Within HSE06, the (110) facet of Ag5 Al4 (I4/mmm, no. 139) (film 12.3 angstroms in thickness) is found to have a theoretical band gap of 0.00 eV. Within r2SCAN, the (11-20) facet of C3 Mo2 Zr2 (R3m, no. 160) (film 7.9 angstroms in thickness) is found to have a theoretical band gap of 0.00 eV. Within LDA, the (11-20) facet of Au2 Pd1 (R-3m, no. 166) (film 8.5 angstroms in thickness) is found to have a theoretical band gap of 0.00 eV. A 2D sheet of Bi2 S1 Sb2 Te5 (P2/m, no. 10) (1 monolayer) was studied in r²SCAN+D3(BJ), where its theoretical band gap equals 0.94 eV. Within DD-r²SCANH, Cd1 Mg1 S6 Zn4 (Cm, no. 8) is found to have a theoretical band gap of 3.87 eV. Within HSE06, the (100) surface of MnGe4Se5 (I4) (8.7 Å film) is found to have a theoretical band gap of 1.33 eV. Within HSE06, the (110) facet of Ag2 Ca1 Se4 Te1 (Imma, no. 74) (film 5.7 angstroms in thickness) is found to have a theoretical band gap of 1.35 eV. Within HSE06, the (100) facet of K2 Na1 Nb1 O4 (I-4, no. 82) (film 11.4 angstroms in thickness) is found to have a theoretical band gap of 4.64 eV. Within PBEsol, Ag1 Cs1 S3 Te1 (P2_1/c, no. 14) is found to have a theoretical band gap of 1.59 eV. Measurements on Ag1 Cs1 S3 Te1 (β-KAgTeS3 type) find a band gap of 2.4 eV. Within PBEsol, the (110) facet of Au2 Bi1 Mg1 (P4/mmm, no. 123) (film 12.1 angstroms in thickness) is found to have a theoretical band gap of 0.00 eV. The (001) surface of Zr2RhAu6 (C2/m) (6.2 Å film) was studied in HSE06, where its theoretical band gap equals 0.00 eV. Within HISS, the (010) facet of Ge1 Si2 Sn3 (Cm, no. 8) (slab thickness 8.5 Å, H-passivated) is found to have a theoretical band gap of 1.86 eV. Ge1 Ru1 Sc2 Si1 (C2/m, no. 12) was studied in HISS, where its theoretical band gap equals 0.00 eV. Within PBEsol+SOC, Al1 Cr1 La6 O2 (Fm-3m, no. 225) is found to have a theoretical band gap of 0.00 eV. The (11-20) surface of LaAuZnAs2 (P3m1) (8.6 Å film) was studied in HSE06, where its theoretical band gap equals 1.04 eV. The (110) surface of HfNbN2 (Pbcm) (8.0 Å film) was studied in HSE06, where its theoretical band gap equals 0.00 eV.